Wulff shape of antipolar orthorhombic (Pbca) Hf0.5Zr0.5O2, long axis a, bare, built from the faces (001), (010), (011), (100), (201), (210), (211); r2SCAN+rVV10 (remark: not checked against measurements); area share of the (201) faces: 1 %